1. FeRb3O3 [No. 12], iron-site cadmium, 1 of 4 replaced: DFT (PBEsol) theoretical occupied-unoccupied gap 0.041 eV
2. SnGe7Se7Te [Pmm2], neutral Se vacancy (site 1 of 5), 32-atom cell: DFT-LDA theoretical occupied-unoccupied gap 0.000 eV
3. HfGa2Cd3O8 [No. 8], neutral oxygen monovacancy (site 2 of 8), 28-atom host supercell: HSE12 theoretical occupied-unoccupied gap 1.278 eV
4. two-layer pseudowollastonite (monocalcium silicate), silicon-site platinum (site 1 of 2), 1 of 6 replaced: DD-PBE0 theoretical occupied-unoccupied gap 3.627 eV, net spin magnetisation per cell 2 μB, maximum atom-resolved spin moment 0.936 μB
5. SnSr4O6 [No. 167], tin-site bismuth, 1 of 4 replaced: r2SCAN meta-GGA theoretical occupied-unoccupied gap 0.464 eV
6. LiH2AsOF6 [No. 74], neutral hydrogen monovacancy, 44-atom host supercell: HSE06 hybrid DFT theoretical occupied-unoccupied gap 4.243 eV, net spin magnetisation per cell 1 μB
7. AlCa2GeP [No. 11]: MS-B86bl theoretical occupied-unoccupied gap 0.174 eV
8. BaLi2CsBr5 [No. 123], bromine-site selenium (6-fold site), 1 of 20 replaced: DD-r2SCANH theoretical occupied-unoccupied gap 3.354 eV, net spin magnetisation per cell 1 μB, maximum atom-resolved spin moment 0.524 μB
9. stannite AZTS, tin-site niobium, 1 of 4 replaced: HSE06 hybrid DFT theoretical occupied-unoccupied gap 0.682 eV, net spin magnetisation per cell 0.999 μB, maximum atom-resolved spin moment 0.738 μB
10. IrSc3O6 [No. 148], neutral iridium monovacancy (site 1 of 2), 40-atom host supercell: DFT (PBEsol) theoretical occupied-unoccupied gap 0.000 eV
11. tavorite-type VPO4F, neutral vanadium monovacancy, 28-atom host supercell: HISS theoretical occupied-unoccupied gap 0.281 eV, net spin magnetisation per cell 1 μB, maximum atom-resolved spin moment 0.352 μB
12. ordered HgS0.25Se0.25Te0.5 [No. 121]: HISS theoretical occupied-unoccupied gap 0.119 eV